First-principles data

## AlGaLi2Pt2Zr2 (P-4m2)
DFT (r2SCAN) results
field gradient Vzz (Li): -0.005 ×10²¹ V/m²
field gradient's asymmetry (Li): 0.66
quadrupole coupling size (Li): 0.0052 MHz
highest NQR line (Li): 0.0028 MHz
field gradient Vzz (Ga): 0.30 ×10²¹ V/m²
field gradient's asymmetry (Ga): 0.00

## GaTiZr (P4/nmm)
DFT (r2SCAN) results
plasma frequency: 3.86 eV
rms Fermi velocity: 4.01 ×10⁵ m/s
resistivity times mean free path: 13.8 ×10⁻¹⁶ Ω m²
lowest plasma frequency: 2.52 eV
highest plasma frequency: 4.38 eV
resistivity times mean free path along best axis: 10.6 ×10⁻¹⁶ Ω m²

## CoMnTiV (P4mm)
DFT (r2SCAN) results
field gradient Vzz (Ti): 0.45 ×10²¹ V/m²
field gradient's asymmetry (Ti): 0.00
quadrupole coupling size (Ti): 2.66 MHz
highest NQR line (Ti): 0.570 MHz
field gradient Vzz (V): 0.95 ×10²¹ V/m²
field gradient's asymmetry (V): 0.00

## K3O4Tl2 (C2/c)
DFT (r2SCAN) results
states at the Fermi level per eV per atom of its element (Tl 6s): 0.22
states at the Fermi level per eV per atom of its element (Tl 6p): 0.052
states at the Fermi level per eV per atom of its element (O 2p): 0.21

## BaCuLaSSe2 (Cmcm)
r2SCAN+rVV10 results
electron density of states mass: 0.62 m_e
effective density of conduction states at 300 K: 1.2e+19 per cm³
distance to the next conduction band: 0.49 eV
hole mass: 1.2 m_e
hole density of states mass: 1.4 m_e
effective density of valence states at 300 K: 4.2e+19 per cm³

## CaO7P2V (P-1)
r2SCAN+U results
electron mass (at 16° from [11−1]): 0.52 m_e
electron mass (at 26° from [1−11]): 0.54 m_e
electron mass (at 16° from b): 0.63 m_e

## NiRhTe4 (P2/m)
r2SCAN+rVV10 results
width of hyperbolic range: 0.00 eV
mean interband ε2 from 800 to 2500 nm: 39

## DyMoO6Sr2 (P2_1/c)
r2SCAN+U results
Curie temperature without 4f moments: 13 K
mean field temperature without 4f moments: 21 K
Curie Weiss temperature without 4f moments: 21 K
magnon bandwidth: 30 meV
spin wave stiffness: 33 meV Å²
exchange stiffness: 0.10 pJ/m

## Ag2Ba2F2SSe (P4mm)
DFT (r2SCAN) results
mean Bader charge (Ag): 0.28 e
mean Bader charge (Ba): 1.60 e
mean Bader charge (Se): -0.98 e
mean Bader charge (S): -1.06 e
mean Bader charge (F): -0.85 e

## BaInRh (P2_1/c)
DFT (r2SCAN) results
mean Bader charge (Ba): 1.20 e
mean Bader charge (Rh): -1.09 e
mean Bader charge (In): -0.11 e

## La2N4P (Pnma)
DFT (r2SCAN) results
mean Bader charge (La): 2.00 e
mean Bader charge (P): 3.55 e
mean Bader charge (N): -1.89 e

## Sr3Sc2(SeO3)6 (R-3c)
DFT (r2SCAN) results
elastic constant (C11): 96.9 GPa
elastic constant (C12): 36.5 GPa
elastic constant (C13): 34.9 GPa
elastic constant (C33): 49.4 GPa
elastic constant (C44): 31.8 GPa
elastic constant (C14): 8.6 GPa